Calculated properties

Within r²SCAN ΔSCF on r²SCAN+rVV10 geometries, a surface Ru atom (bonded to 9 Ru, and to F of the adsorbate; level with the adsorbate-free surface's top heavy atom; one of 8 alike) beside the adsorbed product of the step WF5* → WF4* + F* (earlier: WF6 dissociates at its bond to F) on clean (0001) surface of ruthenium (θ = 0.99 nm⁻²) (remark: its lab check passed, but had no case like this; the product may have lower forms) is found to have a core-level Ru 3d5/2 binding energy (from the Fermi level, calibrated to one measured line) of 279.74 eV, a core-level Ru 3d5/2 binding-energy shift (relative to the substrate's own line) of -0.25 eV, an initial-state part of the Ru 3d5/2 shift (relative to the substrate's own line) of -0.19 eV and a final-state (screening) part of the Ru 3d5/2 shift (relative to the substrate's own line) of -0.06 eV.

Within PBEsol ΔSCF on r²SCAN+rVV10 geometries, a surface Ru atom (bonded to 6 Al and 4 Ru, and to O and C of the adsorbate; 0.1 Å above the adsorbate-free surface's top heavy atom) beside reacted Co(CO)3(NO) (split into C2CoNO3 (on Al and Ru) and CO (on Ru)) on bare RuAl(110) (coverage 1.00 per nm²) (remark: its lab check passed, but had no case like this; its calibration, in a metal, may not carry over; other products may be lower) is found to have a core-level Ru 3d5/2 binding energy (from the Fermi level, calibrated to one measured line) of 278.79 eV.